Calculated properties

With r²SCAN+U, we obtain for the (010) facet of Cs₂CoO₃ (space group Cmce) (outermost layer Cs, subsurface O) an outer atoms move out from slab middle (Cs) of -0.13 Å.
With r²SCAN, we obtain for the (101̄) facet of BaCrSeO₆ (space group C2) (outermost layer O, subsurface BaCrSeO₃) an outer atoms move out from slab middle (O) of 0.31 Å.
Calculations on the (101̄4) facet of SrZrP₂ (space group R3̄m) (outermost layer P, subsurface SrZr) with r²SCAN yield an outer atoms move out from slab middle (P) of 0.01 Å.
With r²SCAN, we obtain for the (0001) facet of ordered Hf₀.₂₅Zr₀.₇₅Ru (space group R3̄m) (outermost layer half a layer of Zr, subsurface Ru, Zr, Ru and Hf) an outer atoms move out from slab middle (Zr) of -0.17 Å.
Calculations on the (101̄0) facet of Cs₃B₆H₁₂Se₄Br (space group P6₃mc) (outermost layer 2 H, subsurface Se, B, half a layer of H, B₂H₂ and Se) with r²SCAN yield an outer atoms move out from slab middle (H) of -0.03 Å.
Calculations on the (211) facet of B2 CsI (outermost layer CsI, subsurface CsI) with r²SCAN+rVV10 yield an outer atoms move out from slab middle (I) of 0.02 Å and an outer atoms move out from slab middle (Cs) of -0.06 Å.
With r²SCAN+U, we obtain for the (101̄) facet of Co₂P₃O₁₀ (space group P1̄) (outermost layer O, subsurface O, P, O and Co) an outer atoms move out from slab middle (O) of -0.04 Å.
Calculations on the (111̄) facet of ScRe₂O₆ (space group P2₁/c) (outermost layer O, subsurface 2 O) with r²SCAN yield an outer atoms move out from slab middle (O) of 0.02 Å.
With r²SCAN, we obtain for the (001) facet of ordered Ge₀.₅Si₀.₅S₂ (space group I4̄) (outermost layer half a layer of Ge, subsurface 2 S) an outer atoms move out from slab middle (Ge) of -0.80 Å.
Calculations on the (100) facet of C15 ScIr₂ (outermost layer half a layer of Ir, subsurface Sc) with r²SCAN yield an outer atoms move out from slab middle (Ir) of -0.13 Å.
Calculations on the (001) facet of BaAl₂Ge₂ (space group I4/mmm) (outermost layer half a layer of Ba, subsurface Ge) with r²SCAN yield an outer atoms move out from slab middle (Ba) of -0.55 Å.
With r²SCAN, we obtain for the (101) facet of TaNb₄C₄ (space group I4/m) (outermost layer Nb, subsurface C and Nb) an outer atoms move out from slab middle (Nb) of -0.20 Å.